Calculated properties

## Sr3CaNi2 (space group C2/m)
r2SCAN+rVV10 results
magnetisation μ0M: 0.011 T
spin polarization P at the Fermi energy: -7 %

## Pd₃NiCa₂ (space group R3̄m, rhombohedral)
r2SCAN results
magnetisation μ0M: 0.030 T
spin polarization P at the Fermi energy: -8 %

## Al₂Cu₄MnMg (space group P4/mmm, tetragonal)
r2SCAN results
magnetisation μ0M: 0.42 T
spin polarization P at the Fermi energy: -7 %

## Ga₂Zn₄Sc₃ (space group C2/m, monoclinic)
r2SCAN results
magnetisation μ0M: 0.071 T
spin polarization P at the Fermi energy: 9 %

## Ce2NiS4 (space group P21/m)
r2SCAN results
magnetisation μ0M: 0.093 T
spin polarization P at the Fermi energy: 81 %

## GaCo₂Mg₃ (space group Fd3̄m, cubic)
r2SCAN results
magnetisation μ0M: 0.15 T
spin polarization P at the Fermi energy: 18 %

## Fe₄NbP₂ (space group P4₂/mnm, tetragonal)
r2SCAN results
magnetisation μ0M: 1.21 T
spin polarization P at the Fermi energy: -39 %

## Zr3Fe8Si (space group R3m)
r2SCAN results
magnetisation μ0M: 1.08 T
spin polarization P at the Fermi energy: -12 %

## Mn10Ge3Si3 (space group P-62m)
r2SCAN results
magnetisation μ0M: 1.60 T
spin polarization P at the Fermi energy: -14 %

## NpLi₂Rb₃Cl₉ (space group P3̄m1, trigonal)
r2SCAN+rVV10 results
magnetisation μ0M: 0.086 T

## AlNi₁₄P (space group P4/mmm, tetragonal)
r2SCAN results
magnetisation μ0M: 0.53 T
spin polarization P at the Fermi energy: -74 %

## Pt₂RuTa (space group I4/mmm, tetragonal)
r2SCAN results
magnetisation μ0M: 0.22 T
spin polarization P at the Fermi energy: 1 %

## NpPbLi₂Cl₈ (space group P1̄, triclinic)
r2SCAN+U results
magnetisation μ0M: 0.10 T

## GdLiNa₂Br₆ (space group R3, rhombohedral)
r2SCAN+rVV10 results
magnetisation μ0M: 0.28 T

## Sc₄As₃ (space group I4̄3d, cubic)
r2SCAN results
magnetisation μ0M: 0.22 T
spin polarization P at the Fermi energy: -28 %

## GaNi₉Y₂ (space group Cmmm, orthorhombic)
r2SCAN results
magnetisation μ0M: 0.14 T
spin polarization P at the Fermi energy: -46 %